Computed values

| formula | system | functional | remark | mean bond length at La sites [Å] | mean bond length at Hf sites [Å] |
|---|---|---|---|---|---|
| tetragonal (P42/nmc) Hf0.5Zr0.5O2 doped with La on 6.25% of the cation sites, with compensating vacancies on 1.56% and uncompensated vacancies on 1.56% of the O sites | 0 GPa, Hf15Zr15La2O62 quasirandom supercell, single configuration | r2SCAN+rVV10 | the tetragonal cell is distorted, and is tetragonal only on average | 2.423 | 2.123 |